Computed values

## InAlCdTe$_4$ in I-4
DFT (r2SCAN) results
remark: doubtful: it includes the strain energy of another functional's geometry
mixing energy relative to CdIn$_2$Te$_4$ and CdAl$_2$Te$_4$ in the I-4 structure: -1.605 meV/atom